DFT results

At the r2SCAN+rVV10 level, monoclinic NiZrSe<sub>5</sub> (nickel zirconium selenide) (No. 11) shows a formation enthalpy of -0.83 eV atom⁻¹.
According to PBEsol, tetragonal La<sub>4</sub>NiTi<sub>2</sub>N<sub>7</sub> (lanthanum nickel titanium nitride) (No. 131) has a total magnetic moment per atom of 0.00 μB per atom.
At the r2SCAN level, orthorhombic Ba<sub>2</sub>OsO<sub>3</sub>N (No. 71) shows a formation enthalpy of -1.87 eV atom⁻¹.
At the r2SCAN level, a (101) slab of orthorhombic DyPtAu intermetallic (No. 62) shows a surface energy per unit area of 1.21 J/m².